Computed values

| Crystal | Symmetry | Method | Result |
|---|---|---|---|
| CuRh<sub>2</sub>Zr | P4/mmm | r²SCAN | shortest Rh–Cu bond length 2.72 Å; shortest Zr–Rh bond length 2.72 Å |
| Ca<sub>2</sub>LiNaF<sub>6</sub> | R3 | r²SCAN | shortest Li–F bond length 2.03 Å; shortest Na–F bond length 2.19 Å; shortest Ca–F bond length 2.22 Å |
| PtB | I4/mmm | r²SCAN | B–B nearest-neighbor distance 1.71 Å; shortest Pt–B bond length 2.17 Å |
| Zn<sub>8</sub>NiSc<sub>3</sub> | R3m | r²SCAN | Zn–Zn nearest-neighbor distance 2.51 Å; shortest Sc–Ni bond length 2.74 Å; shortest Sc–Zn bond length 2.89 Å |
| ZnFe | P4/mmm | r²SCAN | Fe–Fe nearest-neighbor distance 2.54 Å; Zn–Zn nearest-neighbor distance 2.54 Å |
| Sc2Pt4GaGe | Amm2 | r²SCAN | shortest Pt–Ge bond length 2.52 Å; shortest Pt–Ga bond length 2.54 Å; shortest Sc–Pt bond length 2.86 Å |
| Zn<sub>5</sub>Cu<sub>6</sub>V | Cmmm | r²SCAN | shortest Cu–Zn bond length 2.51 Å; shortest V–Cu bond length 2.56 Å |
| C<sub>7</sub>H<sub>14</sub>ClN<sub>10</sub>O<sub>6</sub>Sm | P-1 | r2SCAN+rVV10 | shortest H–Cl bond length 2.16 Å; shortest Sm–O bond length 2.30 Å |
| GaMgCa<sub>2</sub>N | P4/mmm | r²SCAN | shortest Mg–N bond length 2.09 Å; shortest Ca–N bond length 2.47 Å; shortest Ca–Ga bond length 3.23 Å |
| Ba<sub>7</sub>InB<sub>6</sub>O<sub>18</sub> | R-3 | r²SCAN | shortest B–O bond length 1.37 Å; shortest In–O bond length 2.18 Å; shortest Ba–O bond length 2.64 Å |
| InFe<sub>8</sub>Zr<sub>3</sub> | R3m | r²SCAN | Fe–Fe nearest-neighbor distance 2.49 Å; shortest Zr–Fe bond length 2.90 Å; shortest Fe–In bond length 2.92 Å |
| PtPd<sub>2</sub>Y<sub>5</sub> | I4/mcm | r²SCAN | Pd–Pd nearest-neighbor distance 2.71 Å; shortest Y–Pd bond length 2.84 Å; shortest Y–Pt bond length 3.08 Å |
| NpIn<sub>2</sub>CsBr<sub>6</sub> | R3 | r2SCAN+U | shortest Np–Br bond length 2.89 Å; shortest In–Br bond length 3.21 Å; shortest Cs–Br bond length 3.57 Å |
| Sm2Al3Ge4 | Cmce | r²SCAN | shortest Al–Ge bond length 2.51 Å; shortest Sm–Ge bond length 3.07 Å |
| In<sub>4</sub>Rh<sub>2</sub>Ba<sub>3</sub> | C2/m | r²SCAN | shortest Rh–In bond length 2.64 Å; shortest Ba–Rh bond length 3.09 Å; shortest Ba–In bond length 3.53 Å |
| FrLiPo | P4/nmm | r2SCAN+rVV10 | shortest Li–Po bond length 2.98 Å; shortest Fr–Li bond length 3.93 Å |
| SnPt<sub>6</sub>Ba<sub>2</sub>Si | C2/m | r²SCAN | shortest Pt–Si bond length 2.42 Å; shortest Pt–Sn bond length 2.67 Å; shortest Ba–Pt bond length 3.21 Å |
| PaCr<sub>2</sub>Li<sub>2</sub>O<sub>7</sub> | Cm | r2SCAN+U | shortest Cr–O bond length 1.82 Å; shortest Li–O bond length 1.93 Å; shortest Pa–O bond length 2.01 Å |
| Ti<sub>3</sub>PO | Cmcm | r²SCAN | shortest Ti–O bond length 2.02 Å; shortest Ti–P bond length 2.46 Å |
| NdYb3S6 | P21/m | r2SCAN+rVV10 | shortest Yb–S bond length 2.63 Å; shortest Nd–S bond length 2.89 Å |
| RuCs<sub>3</sub>F<sub>7</sub> | P4/mbm | r²SCAN | shortest Ru–F bond length 1.92 Å; shortest Cs–F bond length 2.96 Å |
| CuIr<sub>5</sub>Y<sub>6</sub> | Immm | r²SCAN | shortest Y–Ir bond length 2.95 Å; shortest Y–Cu bond length 2.97 Å |
| La10Tc2Br15 | P-1 | r2SCAN+rVV10 | shortest La–Tc bond length 2.42 Å; shortest La–Br bond length 3.01 Å |
| OsLaNaO<sub>6</sub> | P312 | r²SCAN | shortest Os–O bond length 1.85 Å; shortest Na–O bond length 2.29 Å; shortest La–O bond length 2.43 Å |
| Ta<sub>3</sub>C<sub>2</sub>P | P6<sub>3</sub>/mmc | r²SCAN | shortest Ta–C bond length 2.23 Å; shortest Ta–P bond length 2.53 Å |
| NpK<sub>2</sub>SbTe<sub>4</sub> | P2/m | r2SCAN+rVV10 | shortest Sb–Te bond length 3.11 Å; shortest Np–Te bond length 3.16 Å; shortest K–Te bond length 3.47 Å |
| Pd<sub>12</sub>Mn<sub>3</sub>Sb | P4/mmm | r²SCAN | shortest Mn–Pd bond length 2.75 Å; Pd–Pd nearest-neighbor distance 2.75 Å; shortest Pd–Sb bond length 2.79 Å |
| Ca4Cu3Sb8 | P-4m2 | r2SCAN+rVV10 | shortest Cu–Sb bond length 2.51 Å; Sb–Sb nearest-neighbor distance 3.06 Å; shortest Ca–Cu bond length 3.19 Å; shortest Ca–Sb bond length 3.22 Å |
| Zn<sub>3</sub>NbHf<sub>4</sub> | P4/mmm | r²SCAN | shortest Hf–Zn bond length 2.86 Å; shortest Hf–Nb bond length 2.92 Å |
| Ir<sub>3</sub>La<sub>3</sub>Sb<sub>4</sub> | I-43d | r²SCAN | shortest Ir–Sb bond length 2.76 Å; shortest La–Ir bond length 3.06 Å |
| Y2ScSb3 | C2/m | r2SCAN+rVV10 | shortest Sc–Sb bond length 2.97 Å; shortest Y–Sb bond length 3.04 Å |
| Ca2Zn3In | Fmmm | r²SCAN | Zn–Zn nearest-neighbor distance 2.58 Å; shortest Zn–In bond length 2.73 Å; shortest Ca–Zn bond length 3.16 Å; shortest Ca–In bond length 3.24 Å |